Computed values

Task: estimate the r²SCAN+rVV10 with HSE06 band edges result for a tetragonal HfO$_{2}$ (001)/rock-salt LuN (100) junction.
Answer: VBM of the film relative to the substrate -3.57 eV and CBM of the film relative to the substrate 1.67 eV

Task: estimate the r²SCAN+rVV10 with HSE06 band edges result for body-centered tetragonal In (101) on top of tetragonal Bi$_{2}$OS$_{2}$ (001) (remark: this method failed a lab check: a barrier's change between two metals on one substrate).
Answer: Schottky barrier height for holes 1.44 eV

Q: What does DFT (r2SCAN) give for TiNi$_{6}$Cu intermetallic (P4/mmm)?
A: The relative mass increase Δm/m$_{0}$ for the first Mg uptake step is 7.9 %.

Task: estimate the r²SCAN+rVV10 result for a HfSSe/PtSSe heterobilayer.
Answer: interlayer binding energy per unit area 14.6 meV Å⁻², interface spacing 3.45 Å and interfacial dipole step ΔV 0.0458 eV

Q: What does r²SCAN+rVV10 give for rhombohedral CaPtF$_{6}$ (11$\bar{2}$0) on cubic Si (100)?
A: The shortest distance across the interface is 1.58 Å and the interface dipole barrier is 1.96 eV.

Task: estimate the r²SCAN+rVV10 with HSE06 band edges result for the Nb$_{2}$CS$_{2}$/α-In$_{2}$Se$_{3}$ monolayer (tetrahedral In down) contact (remark: this method failed a lab check: a barrier's change between two contacts, against spectra).
Answer: Schottky barrier height for electrons 1.31 eV and Schottky barrier height for holes 0.224 eV

Q: What does DFT (r2SCAN) give for the (010) surface of Y2Ni3Si5 (Ibam) (no spin)?
A: The surface energy per unit area is 1.53 J m-2.

Q: What does DFT (r2SCAN) give for the GaAs (110)/Tm interface?
A: The interfacial energy γ is -3.34 J m-2.

Q: What does r²SCAN+rVV10 with HSE06 band edges give for a tetragonal CdZnTe$_{2}$ (112) [zincblende (110)]/tetragonal AgAlSe$_{2}$ (101) junction?
A: The VBM of the film relative to the substrate is 0.537 eV and the CBM of the film relative to the substrate is -0.246 eV.

Task: estimate the r²SCAN+rVV10 result for orthorhombic PtGe$_{2}$ (010) on rhombohedral Ge$_{4}$As$_{2}$Te$_{7}$ (0001) (remark: this method failed a lab check: work of separation).
Answer: work per unit area to separate the interface into two free surfaces 0.625 J m-2

Q: What does r²SCAN+rVV10 with HSE06 band edges give for P21 HfZrO4(001) [ferroelectric hafnia (100)] on Fd-3m Ca2Ta2O7(100)?
A: The VBM of the film relative to the substrate is -2.98 eV and the CBM of the film relative to the substrate is -0.970 eV.

Task: estimate the r²SCAN+rVV10 with HSE06 band edges result for L12 ScRh$_{3}$ (100) on top of monoclinic NdSe$_{2}$ (100) (remark: this method failed a lab check: a barrier's change between two metals on one substrate; 4f levels left out).
Answer: Schottky barrier height for electrons -0.102 eV and Schottky barrier height for holes 0.546 eV

Task: estimate the r²SCAN+rVV10 result for I41/amd Sn(110) on P63/mmc MoS2(0001).
Answer: shortest distance across the interface 3.24 Å and interface dipole barrier -0.405 eV

Task: estimate the r²SCAN+rVV10 with HSE06 band edges result for R-3m PtCoO2(0001) on R-3 MgTiO3(0001) (remark: this method failed a lab check: a barrier's change between two metals on one substrate).
Answer: Schottky barrier height for electrons 0.583 eV and Schottky barrier height for holes 4.68 eV

Task: estimate the r²SCAN+rVV10 with HSE06 band edges result for a monoclinic SrNb$_{2}$O$_{6}$ (011)/rhombohedral Bi$_{2}$Te$_{2}$S (0001) junction.
Answer: VBM of the film relative to the substrate -1.37 eV and CBM of the film relative to the substrate 2.90 eV

Q: What does r²SCAN+rVV10 give for c-BN (110) on orthorhombic PtO$_{2}$ (010)?
A: The work per unit area to separate the interface into two free surfaces is 1.88 J m-2, the shortest distance across the interface is 1.38 Å and the interface dipole barrier is -0.907 eV.